First-principles data

formula & case & theory & remark & reaction energy (negative = exothermic) [eV] \\
\hline
SiO$_2$ on biaxially strained Si$_{0.75}$Ge$_{0.25}$(110) (in-plane lattice constant of Si) & Si dangling bond (backed by three Si, a centre of the Pb family) near the interface, 0.9 Å into the Si0.75Ge0.25 from interface 1, total charge 0, reaction: Si• + H2 → Si-H + H & LC-ωPBE & one path at one site in one model; the released atom ends up bonded, not free; the reactants have a lower arrangement; the products have a lower arrangement; the same calculation in HSE06 missed its lab check & 0.09 \\
a regular Ga-O bond near the interface of amorphous Al2O3 on amorphous InGaZnO4 & 2.3 Å into the amorphous InGaZnO4 from interface 1, total charge 0, reaction: among the atoms of Ga-O + H2, a step that breaks Ga-O, In-O, In-O, In-O, Zn-O, Zn-O, Zn-O, O-Al and H-H and forms In-O, In-O, Zn-O, Zn-H, Zn-O, O-H and O-Al & r2SCAN & one path at one site in one model; may include a change elsewhere in the stack; not checked against measurements & 0.68 \\
an N dangling bond (backed by two Al and one Ga) near the interface of Si3N4 on the polar faces of Al0.25Ga0.75N & 0.8 Å into the Al0.25Ga0.75N from interface 2, the N face, (000-1), of Al0.25Ga0.75N against Si3N4, total charge 0, reaction: N-H + H′2 → N-H′ + HH′ & HISS & one path at one site in one model; an end point may not be fully relaxed; the path dips below its end; not checked against measurements & 0.00 \\
•Ga≡N3 defect near the SiO$_2$/GaN(1$\bar{1}$00) interface & 0.7 Å into the GaN from interface 2, total charge 0, reaction: Ga• + H2 → Ga-H + H & r²SCAN+rVV10 & one path at one site in one model; the end was held apart, and is no minimum; not checked against measurements & 1.20 \\
O vacancy near the interface of SiO$_2$ on the polar faces of 4H-SiC & 3.1 Å into the amorphous SiO2 from interface 1, the Si face, (0001), of 4H-SiC against SiO2, total charge 0, reaction: Si-Si + H2O → Si-OH + H-Si & r²SCAN+rVV10 & one path at one site in one model; not checked against measurements & -0.88 \\
near-interface Ge dangling bond backed by three Ge, GeO$_2$ on Ge(001) & 1.5 Å into the Ge from interface 2, total charge 0, reaction: Ge-H → bare Ge + H in a nearby bond & HSE06 & one path at one site in one model; may include a change elsewhere in the stack; the products have a lower arrangement; not checked against measurements & 1.27 \\
regular In-O bonding site near the all-amorphous interface of Al$_2$O$_3$ on InGaZn$_4$O$_7$ & 2.0 Å into the amorphous InGaZn4O7 from interface 2, total charge 0, reaction: among the atoms of In-O + HF, a step that breaks In-O, Zn-F, Zn-O, Zn-O, O-H and Al-O and forms In-F, Zn-O, Zn-O, Zn-F, O-Al, Al-O and O-H & HISS & one path at one site in one model; not checked against measurements & -0.80 \\
regular Si-Si bond near the Si$_4$O$_5$N$_2$/Si(001) interface & 0.1 Å into the amorphous Si4O5N2 from interface 2, total charge 0, reaction: among the atoms of Si-Si + H2O, a step that breaks Si-Si and O-H and forms Si-H, Si-O and Si-H & r2SCAN & one path at one site in one model; not checked against measurements & 1.38 \\
an N dangling bond (backed by three Ga) near the interface of Si3N4 on the polar faces of GaN & 0.8 Å into the GaN from interface 2, the N face, (000-1), of GaN against Si3N4, total charge +1, reaction: N-H + H on an anion → bare N + H2 & HSE06 & one path at one site in one model; the end is hardly a minimum; a lower spin state wasn't relaxed; not checked against measurements & 5.99 \\
a Ge dangling bond (backed by two Ge and one O) near the interface of Al2O3 on Ge(001) & 0.3 Å into the Ge from interface 2, the lower (001) face of Ge against Al2O3, total charge 0, reaction: Ge• + H2 → Ge-H + H & RPBE & one path at one site in one model; the released atom ends up bonded, not free; an end point may not be fully relaxed; the path dips below its start; not checked against measurements & 0.45 \\
a-Al$_2$O$_3$/a-SiO$_2$ interface with a nearby oxygen vacancy & 6.1 Å into the amorphous SiO2 from interface 1, total charge 0, reaction: among the atoms of Si-Si + H2, a step that breaks H-H and forms Si-H and Si-H & HISS & one path at one site in one model; may include a change elsewhere in the stack; not checked against measurements & -3.25 \\
regular Al-O bond near the interface of Al2O3 on Al0.25Ga0.75N(0001) & 1.6 Å into the amorphous Al2O3 from interface 1, the Ga face, (0001), of Al0.25Ga0.75N against Al2O3, total charge 0, reaction: among the atoms of Al-O + HF, a step that breaks O-Al, Al-F, O-H and Al-F and forms O-H, O-Al, Al-F and Al-F & r²SCAN+rVV10 & one path at one site in one model; not checked against measurements & 2.18 \\
near-interface O vacancy in Al$_2$O$_3$/Si(001) & 0.2 Å into the amorphous Al2O3 from interface 1, the upper (001) face of Si against Al2O3, total charge 0, reaction: among the atoms of the O vacancy + H2, a step that breaks Si-Si, Al-O, O-Al, O-Al and H-H and forms Si-H, Si-H, Si-H and Al-H & r2SCAN & one path at one site in one model; not checked against measurements & 0.54 \\
O vacancy near the amorphous SiO$_2$/amorphous InGaZnO$_4$ interface (model 2) & 2.3 Å into the amorphous InGaZnO4 from interface 1, total charge +2, reaction: H in the O vacancy + H on a nearby anion → the vacancy + H2 & r2SCAN & one path at one site in one model; an end point may not be fully relaxed; may include a change elsewhere in the stack; the path dips below its end; the reactants have a lower arrangement; not checked against measurements & 0.94 \\
regular Si-O bonding site near the all-amorphous interface of La$_2$O$_3$ on SiO$_2$ & 2.7 Å into the amorphous SiO2 from interface 1, total charge 0, reaction: Si-O + a free H atom → Si• + H-O & r²SCAN+rVV10 & one path at one site in one model; an end point may not be fully relaxed; may include a change elsewhere in the stack; the path dips below its start; not checked against measurements & -0.17 \\
a-HfO$_2$/a-Al$_2$O$_3$ interface with a nearby oxygen vacancy & 0.1 Å into the amorphous Al2O3 from interface 1, total charge 0, reaction: the O vacancy + H2 → 2 H on its cations & r2SCAN & one path at one site in one model; not checked against measurements & -1.19 \\
regular Hf-O bonding site near the all-amorphous interface of HfO$_2$ on InGa$_3$Zn$_2$O$_8$ & 3.0 Å into the amorphous HfO2 from interface 1, total charge 0, reaction: Hf-O + H2O → Hf-OH + H-O & HISS & one path at one site in one model; an end point may not be fully relaxed; may include a change elsewhere in the stack; the path dips below its start; the reactants have a lower arrangement; the products have a lower arrangement; not checked against measurements & 0.27 \\
a regular Hf-O bond near the interface of HfO2 on Si(001) & 1.7 Å into the amorphous HfO2 from interface 1, the upper (001) face of Si against HfO2, total charge 0, reaction: among the atoms of Hf-O + H2, a step that breaks Si-O and H-H and forms Si-H, O-Hf and O-H & r2SCAN & one path at one site in one model; an end point may not be fully relaxed; the path dips below its start; not checked against measurements & 1.35 \\
an O vacancy near the interface of amorphous HfO2 on amorphous InGaZn4O7 & 1.8 Å into the amorphous HfO2 from interface 2, total charge +1, reaction: H in the O vacancy → the vacancy + H on a nearby anion & HISS & one path at one site in one model; the products have a lower arrangement; not checked against measurements & -0.35 \\
near-interface Si dangling bond backed by three Si, HfSiO$_4$ on Si(001) & 0.6 Å into the Si from interface 1, the upper (001) face of Si against HfSiO4, total charge 0, reaction: Si• + H2O → Si-OH + H & RPBE & one path at one site in one model; the released atom ends up bonded, not free; an end point may not be fully relaxed; the path dips below its start; the path dips below its end; the reactants have a lower arrangement; the products have a lower arrangement; not checked against measurements & 0.04 \\
normal O site near the interface of an amorphous HfO$_2$ film on amorphous In$_2$O$_3$ & 6.5 Å into the amorphous In2O3 from interface 1, total charge +1, reaction: O-H → H on another O, sought towards the channel's middle & HSE06 & one path at one site in one model; the reactants have a lower arrangement; the products have a lower arrangement; not checked against measurements & 0.18 \\
O vacancy near the interface of the (001) face of monoclinic HfO$_2$ on amorphous SiO$_2$ & 0.6 Å into the amorphous SiO2 from interface 1, total charge 0, reaction: the O vacancy + H2 → 2 H on its cations & HSE06 & one path at one site in one model; not checked against measurements & -1.52 \\
regular Hf-O bonding site near the all-amorphous interface of HfO$_2$ on In$_3$GaZn$_2$O$_8$ & 1.7 Å into the amorphous HfO2 from interface 1, total charge 0, reaction: among the atoms of Hf-O + H2, a step that breaks Zn-O and H-H and forms In-H, Zn-O and O-H & r2SCAN & one path at one site in one model; not checked against measurements & -0.11 \\
As_2O≡Ga• defect near the interface of Al$_2$O$_3$ on cation-ended In$_{0.5}$Ga$_{0.5}$As(001) & 0.5 Å into the In0.5Ga0.5As from interface 1, the upper cation-terminated (001) face of In0.5Ga0.5As against Al2O3, total charge +1, reaction: Ga-H + H in a bond of the channel → bare Ga + H2 & r2SCAN & one path at one site in one model; the bonds that change differ from those named; the reactants have a lower arrangement; the products have a lower arrangement; not checked against measurements & -0.31 \\